According to PET-OMAD-S (machine-learned potential), a (100)-oriented surface of tetragonal YPt2Ga2 in I4/mmm, No. 139 (6.2 Å film) has a surface formation energy of 1.45 J/m2.

At the LDA level, Ta3NbSe8 in P-6m2 (remark: doubtful: it includes the strain energy of another functional's geometry) shows an enthalpy of formation of -0.84 eV atom⁻¹.

At the PET-OMAD-S (machine-learned potential) level, a (10-10)-oriented surface of hexagonal LiAuSn in P63/mmc, No. 194 (4.1 Å film) shows a surface formation energy of 1.01 J/m2.

According to PBE, a (100)-oriented surface of t-HfO2 (7.2 Å film) has a computed bandgap of 3.84 eV. Experiment gives bulk HfO2 (monoclinic, P21/c) a band gap of 6.0 eV (approximate).